DFT results

Compound	Symmetry	Theory	Result
Pt3IrZr2Si4	P-4m2	DFT (r2SCAN)	states at the Fermi level per eV per atom of its element (Zr 4d) 0.32; states at the Fermi level per eV per atom of its element (Ir 5d) 0.11; states at the Fermi level per eV per atom of its element (Pt 5d) 0.060; states at the Fermi level per eV per atom of its element (Si 3p) 0.097
RhAc2LiO6	C2/m	DFT (r2SCAN)	states at the Fermi level per eV per atom of its element (Rh 4d) 1.69; states at the Fermi level per eV per atom of its element (Ac 6d) 0.076; states at the Fermi level per eV per atom of its element (Ac 5f) 0.022; states at the Fermi level per eV per atom of its element (O 2p) 0.24
Ga2FeTeO8	Cmmm	r²SCAN+U	states at the Fermi level per eV per atom of its element (Fe 3d) 0.25; states at the Fermi level per eV per atom of its element (Ga 4s) 0.002; states at the Fermi level per eV per atom of its element (Ga 4p) 0.008; states at the Fermi level per eV per atom of its element (Te 5s) 0.001; states at the Fermi level per eV per atom of its element (Te 5p) 0.005; states at the Fermi level per eV per atom of its element (O 2p) 0.24
Ru2ScB3	Cmcm	DFT (r2SCAN)	states at the Fermi level per eV per atom of its element (Sc 3d) 0.18; states at the Fermi level per eV per atom of its element (Ru 4d) 0.47; states at the Fermi level per eV per atom of its element (B 2p) 0.094
Zn3Ba	Pmmn	DFT (r2SCAN)	states at the Fermi level per eV per atom of its element (Ba 5d) 1.20; states at the Fermi level per eV per atom of its element (Zn 3d) 0.008
Sr2GaBiSb	Pmmn	r²SCAN+rVV10	states at the Fermi level per eV per atom of its element (Sr 4d) 0.28; states at the Fermi level per eV per atom of its element (Ga 4s) 0.077; states at the Fermi level per eV per atom of its element (Ga 4p) 0.67; states at the Fermi level per eV per atom of its element (Bi 6s) 0.027; states at the Fermi level per eV per atom of its element (Bi 6p) 0.20; states at the Fermi level per eV per atom of its element (Sb 5s) 0.003
ZnRhHfMg	F-43m	DFT (r2SCAN)	states at the Fermi level per eV per atom of its element (Hf 5d) 1.17; states at the Fermi level per eV per atom of its element (Rh 4d) 0.41; states at the Fermi level per eV per atom of its element (Zn 3d) 0.023
CdEu3O	Pm-3m	r²SCAN+rVV10	states at the Fermi level per eV per atom of its element (Eu 5d) 0.75; states at the Fermi level per eV per atom of its element (Eu 4f) 1.06; states at the Fermi level per eV per atom of its element (Cd 4d) 0.011; states at the Fermi level per eV per atom of its element (O 2p) 0.042
TiMnFe	Imma	DFT (r2SCAN)	states at the Fermi level per eV per atom of its element (Ti 3d) 0.38; states at the Fermi level per eV per atom of its element (Mn 3d) 0.65; states at the Fermi level per eV per atom of its element (Fe 3d) 0.51
ZnAg2Mg2Sc5	P4/mbm	DFT (r2SCAN)	states at the Fermi level per eV per atom of its element (Sc 3d) 1.20; states at the Fermi level per eV per atom of its element (Ag 4d) 0.038; states at the Fermi level per eV per atom of its element (Zn 3d) 0.027
Ta3WIr4	Pmmm	DFT (r2SCAN)	states at the Fermi level per eV per atom of its element (Ta 5d) 0.62; states at the Fermi level per eV per atom of its element (W 5d) 0.56; states at the Fermi level per eV per atom of its element (Ir 5d) 0.32
Ni3La3Ge2	Cmcm	DFT (r2SCAN)	states at the Fermi level per eV per atom of its element (La 5d) 0.58; states at the Fermi level per eV per atom of its element (La 4f) 0.075; states at the Fermi level per eV per atom of its element (Ni 3d) 0.51; states at the Fermi level per eV per atom of its element (Ge 4s) 0.019; states at the Fermi level per eV per atom of its element (Ge 4p) 0.46
Ag5Ca6	Immm	DFT (r2SCAN)	states at the Fermi level per eV per atom of its element (Ca 3d) 0.77; states at the Fermi level per eV per atom of its element (Ag 4d) 0.031
InRhCa4	C2/c	DFT (r2SCAN)	states at the Fermi level per eV per atom of its element (Ca 3d) 0.27; states at the Fermi level per eV per atom of its element (Rh 4d) 0.17; states at the Fermi level per eV per atom of its element (In 5s) 0.024; states at the Fermi level per eV per atom of its element (In 5p) 0.50
Ni3Ti5	I4/mcm	DFT (r2SCAN)	states at the Fermi level per eV per atom of its element (Ti 3d) 1.47; states at the Fermi level per eV per atom of its element (Ni 3d) 0.48
In5RuY	P4/mmm	DFT (r2SCAN)	states at the Fermi level per eV per atom of its element (Y 4d) 0.45; states at the Fermi level per eV per atom of its element (Ru 4d) 0.83; states at the Fermi level per eV per atom of its element (In 5s) 0.031; states at the Fermi level per eV per atom of its element (In 5p) 0.23
PdSrGe2Si	I4mm	DFT (r2SCAN)	states at the Fermi level per eV per atom of its element (Sr 4d) 0.20; states at the Fermi level per eV per atom of its element (Pd 4d) 0.21; states at the Fermi level per eV per atom of its element (Ge 4s) 0.054; states at the Fermi level per eV per atom of its element (Ge 4p) 0.37; states at the Fermi level per eV per atom of its element (Si 3p) 0.30
Pt3As2	C2/c	DFT (r2SCAN)	states at the Fermi level per eV per atom of its element (Pt 5d) 0.24; states at the Fermi level per eV per atom of its element (As 4s) 0.047; states at the Fermi level per eV per atom of its element (As 4p) 0.31
AlFe2Ge	P4/mmm	DFT (r2SCAN)	states at the Fermi level per eV per atom of its element (Fe 3d) 1.18; states at the Fermi level per eV per atom of its element (Al 3p) 0.098; states at the Fermi level per eV per atom of its element (Ge 4s) 0.018; states at the Fermi level per eV per atom of its element (Ge 4p) 0.23
Co4Nb4Si7	I4/mmm	DFT (r2SCAN)	states at the Fermi level per eV per atom of its element (Nb 4d) 0.82; states at the Fermi level per eV per atom of its element (Co 3d) 0.73; states at the Fermi level per eV per atom of its element (Si 3p) 0.12
In6YLa5	Immm	DFT (r2SCAN)	states at the Fermi level per eV per atom of its element (La 5d) 0.59; states at the Fermi level per eV per atom of its element (La 4f) 0.062; states at the Fermi level per eV per atom of its element (Y 4d) 0.49; states at the Fermi level per eV per atom of its element (In 5s) 0.036; states at the Fermi level per eV per atom of its element (In 5p) 0.20
NbW3Mo8	Cmmm	DFT (r2SCAN)	states at the Fermi level per eV per atom of its element (Nb 4d) 0.40; states at the Fermi level per eV per atom of its element (W 5d) 0.35; states at the Fermi level per eV per atom of its element (Mo 4d) 0.42
Ga2Rh3Ti	Cmmm	DFT (r2SCAN)	states at the Fermi level per eV per atom of its element (Ti 3d) 0.65; states at the Fermi level per eV per atom of its element (Rh 4d) 0.42; states at the Fermi level per eV per atom of its element (Ga 4s) 0.037; states at the Fermi level per eV per atom of its element (Ga 4p) 0.18
Ti2Ni3Rh3	Pmmm	DFT (r2SCAN)	states at the Fermi level per eV per atom of its element (Ti 3d) 0.29; states at the Fermi level per eV per atom of its element (Ni 3d) 0.42; states at the Fermi level per eV per atom of its element (Rh 4d) 0.42